Computed values

Cu<sub>4</sub>NiBa<sub>5</sub> [Cmcm] / r2SCAN / atomic volume: 34.7 Å³/atom